Simulation summary

At the r2SCAN+rVV10 with HSE06 band edges level, lanthanum disilicate (001) grown on strontium metaantimonate (11-20) shows a valence offset (film less substrate) of 0.94 eV and a conduction offset (film less substrate) of 3.03 eV.
At the r2SCAN+rVV10 level, F-43m CdS(110) on Cmce Ba2PdF6(100) shows a work of separation of 0.85 J/m², a shortest distance across of 2.26 Å and an interface dipole of 1.50 eV.
According to r²SCAN, AgCu on amorphous HfO2 (remark: a learned potential made the glass; this method failed a lab check: effective work function on HfO₂) has an effective work function of 3.935 eV.
According to r2SCAN+rVV10, a magnesium oxide (100)/hafnium nitride (100) junction (remark: this method missed its lab check) has an electronic permittivity of the film along the normal of 3.02.
At the r2SCAN+rVV10 level, a magnesium chloride (0001)/tungsten diselenide (0001) junction shows a work of separation of 0.21 J/m², a shortest distance across of 3.52 Å and an interface dipole of -0.04 eV.
According to r2SCAN+rVV10 with HSE06 band edges, silica (001) (I-42d) grown on aluminum nitride (10-10) has a valence offset (film less substrate) of -1.05 eV and a conduction offset (film less substrate) of 1.13 eV.
At the r2SCAN+rVV10 with HSE06 band edges level, silver copper sulfide (001) grown on RbNdSe2 (0001) (remark: 4f levels left out) shows a valence offset (film less substrate) of -0.54 eV and a conduction offset (film less substrate) of -1.92 eV.
At the r2SCAN with HSE06 band edges level, crystalline Ti3Nb on alumina (remark: a learned potential made the glass; doubtful) shows a hole barrier of 4.601 eV.
According to r²SCAN, CoSi2(001)//Si0.5Ge0.5(001) interface, N on Ge/Si site (1.62×10¹⁴ cm⁻²) (remark: another sort of site lies lower; an idealized interface; this method failed its lab check) has an electron barrier of 0.42 eV and a hole barrier of 0.18 eV.
According to r2SCAN+rVV10, a niobium (110)/yttrium fluoride (111) junction has a shortest distance across of 2.15 Å and an interface dipole of 1.33 eV.
At the r2SCAN+rVV10 with HSE06 band edges level, strontium metavanadate (101) grown on cubic lanthanum aluminate (110) shows a valence offset (film less substrate) of -0.58 eV and a conduction offset (film less substrate) of -1.24 eV.
According to r2SCAN+rVV10, a gallium arsenide (110)/InGaAs2 (100) [zincblende (110)] junction, lattice match 3 has a work of separation of 0.92 J/m², a shortest distance across of 2.45 Å and an interface dipole of -0.02 eV.